{"formula": "C16H16N2Se4", "sg": "P-1", "xc": "rVV10", "calculated band gap E_g [eV]": 0.96}
{"formula": "W3S5Se", "sg": "P3m1", "xc": "HSE06+D3(BJ)", "calculated band gap E_g [eV]": 1.32}
{"formula": "SnSe2", "sg": "R-3m", "case": "uniaxial strain ε = +1% along [11-20]", "observed": "unstrained SnSe2 (P-3m1): band gap = 1.02 eV", "xc": "vdW-DF-cx", "remark": "doubtful: the gap is so narrow that the bands may be crossed or inverted", "calculated band gap E_g [eV]": 0.03}
{"formula": "cubic double perovskite Sr2WCdO6", "xc": "hybrid DFT (HSE06)", "calculated band gap E_g [eV]": 4.49}
{"formula": "C10H9NO2", "sg": "P2_1", "case": "under 2 GPa", "xc": "DFT (LDA)", "calculated band gap E_g [eV]": 2.55}
{"formula": "AuO2F", "sg": "C2221", "xc": "HSEsol", "calculated band gap E_g [eV]": 1.76}
{"formula": "Ga2Al6N4Sb3As", "sg": "Cm", "xc": "DFT-PBEsol", "calculated band gap E_g [eV]": 0.00}
{"formula": "SnCdSeTe", "sg": "R3m", "xc": "TASK", "calculated band gap E_g [eV]": 0.00}
{"formula": "MgPb3SnS5", "sg": "R3m", "xc": "hybrid DFT (HSE06)", "calculated band gap E_g [eV]": 0.52}
{"formula": "Ca4Sn2S3O5", "sg": "Pm", "case": "(001) plane strained biaxially by +1%, remaining dimensions unchanged", "xc": "PBE0-1/3", "calculated band gap E_g [eV]": 3.15}
{"formula": "Y2C electride", "sg": "R-3m", "case": "+1.8% shear strain between [0001] and [11-20]", "observed": "unstrained Y2C (R-3m): band gap = 0 eV (metallic, no gap)", "xc": "BEEF-vdW", "calculated band gap E_g [eV]": 0.00}
{"formula": "Al6N5As", "sg": "R3", "case": "biaxial ε_∥ = -1%, (0001) plane", "xc": "hybrid DFT (HSE06)", "calculated band gap E_g [eV]": 3.37}
{"formula": "Tl6WO12", "sg": "R-3", "xc": "PBE0-1/3", "calculated band gap E_g [eV]": 2.72}
{"formula": "Na2OsCl6", "sg": "R-3", "case": "biaxial ε_∥ = -1.5%, (0001) plane", "xc": "hybrid DFT (HSE06)", "remark": "doubtful", "calculated band gap E_g [eV]": 1.48}
{"formula": "Sc6Ru4FeCo", "sg": "P4/mmm", "case": "+2% uniaxial strain along [100]", "xc": "DFT (r2SCAN)", "calculated band gap E_g [eV]": 0.00}
{"formula": "ZrTa2W8", "sg": "C2/m", "xc": "hybrid DFT (HSE06)", "calculated band gap E_g [eV]": 0.00}